Computed values

PBEsol predicts that orthorhombic ZrNb2C2(100) surface (space group Immm) (9.7 Å film) has a surface energy per unit area of 3.38 J/m².

r2SCAN gives tin replacing indium in tetragonal BaIn2Sb (space group P4mm) (1 in 16) a substitution energy of 0.40 eV.

HSE06 gives a neutral vacant rubidium site in rhombohedral Rb2ScInBr6 (space group R-3) (30-atom cell) a theoretical widest DOS gap near the Fermi level E_F of 2.319 eV, a theoretical HOMO-LUMO energy gap ΔE_HL of 0.710 eV, a net spin magnetization integrated over the cell of 1 μ_B and a largest local magnetic moment (spin contribution) of 0.370 μ_B.

PET-OMAD-S (machine-learned potential) predicts that orthorhombic ScTe2 (space group Immm) has a polycrystalline shear modulus in the Voigt-Reuss-Hill approximation of 28.86 GPa, a VRH-averaged elastic modulus E of 73.56 GPa, an isotropic Poisson ratio (VRH) of 0.274, a longitudinal sound velocity v_l (polycrystalline) of 3.808 km s⁻¹, a transverse sound velocity v_t of the polycrystalline aggregate of 2.124 km s⁻¹ and a Debye temperature from elastic constants of 237.8 K.

PBEsol predicts that a (11-20) thin film of Sc4PdZnGa2 (about 9 Å thick ({110} on the underlying cubic axes)) has a WF of 3.71 eV.

r2SCAN gives orthorhombic SrCuO2 (space group Cmcm) a DOS within ~0.4 eV of E_F of 0.174 states/eV per atom.

When Al0.25Ga0.75N (alloy) is measured, the optical gap is 4.2 eV (film, nanostructure, 10 K, approximate absorption edge, waveguide layer in GaN quantum dot heterostructure, photoluminescence excitation). r2SCAN gives orthorhombic Ga3AlN4 (space group Pmm2) a theoretical widest DOS gap near the Fermi level E_F of 2.721 eV and a theoretical HOMO-LUMO energy gap ΔE_HL of 2.721 eV.

HISS gives orthorhombic TiVO4(100) surface (space group Pmma) (7.6 Å film) (remark: doubtful) a theoretical E_gap of 0.89 eV.